Compound; System; Theory; Remark; Result
interstitial O in amorphous InGaZnO4 (cooled at 3 K/ps); at a site where it rests at charge 0 as a peroxide ion, with O bonded to Ga at 1.89 Å, Zn at 2.01 Å, Ga at 2.27 Å, and O bonded to Ga at 1.96 Å, Zn at 2.26 Å; HSE06 (relaxed in HSE06); "a learned potential made the glass; not checked against measurements, and a related check on crystals missed; one site in one model"; effective correlation energy U 0.06 eV
near-interface H_i at the GaN(0001)/Al2O3 interface; 3.7 Å into the amorphous Al2O3 from interface 1, the Ga face, (0001), of GaN against Al2O3, bonded to 1 O at charge +1, bonded to 1 Al at charge -1; r2SCAN; "one site in one model; its depth differs with its charge; the same calculation in HSE06 missed its lab check"; effective correlation energy U (charge 0) -3.32 eV
interstitial O2 in amorphous InGaZnO_x (In:Ga:Zn = 2:1:2); at a site beside a void where it rests at charge 0 as a triplet O2 molecule, with O bonded to no metal, and O bonded to no metal; r2SCAN; "a learned potential made the glass; not checked against measurements, and a related check on crystals missed; one site in one model; in a larger cell the conduction band may take its electrons"; effective correlation energy U 0.48 eV
a Si dangling bond (backed by three C) near the interface of SiO2 on the polar faces of 4H-SiC (model 3); 0.7 Å into the 4H-SiC from interface 1, the Si face, (0001), of 4H-SiC against SiO2; HSE06; "one site in one model; this method failed its lab check"; effective correlation energy U (charge 0) 1.30 eV
silicon dangling bond with one germanium and two silicon neighbors close to the interface of nitrided SiO2 on Si0.75Ge0.25(110) coherently strained to silicon; 0.7 Å into the Si0.75Ge0.25 from interface 1; r2SCAN; "one site in one model; the same calculation in HSE06 failed its lab check on Si and SiC"; effective correlation energy U (charge 0) 0.73 eV
one N atom replacing one O atom in amorphous In-Ga-Zn oxide (In:Ga:Zn atomic ratio 1:1:4); at an O site originally bonded to Zn at 1.91 Å, Zn at 1.95 Å, Zn at 1.96 Å, In at 2.18 Å; DD-PBE0; "a learned potential made the glass; not checked against measurements, and a related check on crystals missed; a single hole may be bound too weakly; one site in one model"; effective correlation energy U 0.59 eV
N vacancy near the interface of Si3N4 on polar GaN surfaces; 6.0 Å into the GaN from interface 2, the N face, (000-1), of GaN against Si3N4, at a site bonded to 4 Ga; HISS; "one site in one model; the same calculation in HSE06 missed its lab check"; "effective correlation energy U (charge +2) -0.03 eV; effective correlation energy U (charge +1) 2.88 eV; effective correlation energy U (charge 0) 0.10 eV"
an O vacancy near the interface of amorphous HfO2 on amorphous Al2O3; 0.5 Å into the amorphous Al2O3 from interface 2, at a site bonded to 2 Al + 1 Hf; HISS; "one site in one model; a nearby site is lower; a lower state of another sort isn't counted; not converged with the cell's size; a lower structure may be missing; the same calculation in HSE06 missed its lab check"; effective correlation energy U (charge +1) -0.14 eV
O_i defect in amorphous In-Ga-Zn oxide, cation ratio In:Ga:Zn = 4:1:1; at a site where it rests at charge 0 as a peroxide ion, with O bonded to In at 2.10 Å, In at 2.37 Å, and O bonded to In at 2.23 Å, In at 2.28 Å; DD-PBE0; "a learned potential made the glass; not checked against measurements, and a related check on crystals missed; a single hole may be bound too weakly; one site in one model; a lower form of another sort isn't counted"; effective correlation energy U -1.11 eV
Ge dangling bond bonded to two Si atoms and one Ge atom near the interface between SiO2 and fully relaxed Si0.5Ge0.5(001); 0.9 Å into the Si0.5Ge0.5 from interface 1; HSE06; "one site in one model; this method failed its lab check on Si and SiC"; effective correlation energy U (charge 0) 0.71 eV
interstitial O in amorphous In2O3; at a site where it rests at charge 0 as a peroxide ion, with O bonded to In at 2.16 Å, In at 2.22 Å, and O bonded to In at 2.11 Å, In at 2.33 Å, In at 2.53 Å; HSE06 (relaxed in HSE06); "a learned potential made the glass; not checked against measurements, and a related check on crystals missed; one site in one model"; effective correlation energy U -0.72 eV
molecular O2 interstitial defect in amorphous InGaO (In/Ga = 2/1); mean over sites beside voids; r2SCAN; "a learned potential made the glass; not checked against measurements, and a related check on crystals missed"; effective correlation energy U 0.22 eV
self-trapped holes (a peroxide at charge +2) in amorphous In-Ga oxide (In:Ga = 1:2); on atoms within a few Å of an O site at the top of the valence band, originally bonded to Ga at 1.80 Å, In at 2.13 Å, In at 2.20 Å; HSE06; "a learned potential made the glass; not checked against measurements, and a related check on crystals missed; a single hole may be bound too weakly; one site in one model"; effective correlation energy U -0.70 eV
Si4O5N2/Si(001) interface with a nearby nitrogen vacancy; 1.0 Å into the amorphous Si4O5N2 from interface 2, at a site bonded to 3 Si; TASK; "one site in one model; the defect moves or rebonds away from this site; the same calculation in HSE06 missed its lab check"; effective correlation energy U (charge 0) 0.92 eV
one N atom replacing one O atom in amorphous In-Ga-Zn oxide (In:Ga:Zn atomic ratio 1:4:1); at an O site originally bonded to Zn at 1.96 Å, Zn at 1.98 Å, Ga at 2.02 Å, In at 2.17 Å; r2SCAN; "a learned potential made the glass; not checked against measurements, and a related check on crystals missed; a single hole may be bound too weakly; one site in one model; includes a lasting rearrangement of the glass"; effective correlation energy U -0.36 eV
•Si≡Si3 defect near the SiO2/Si(001) interface in model 3; 0.9 Å into the Si from interface 2; TASK; "one site in one model; the same calculation in HSE06 failed its lab check"; effective correlation energy U (charge 0) 1.19 eV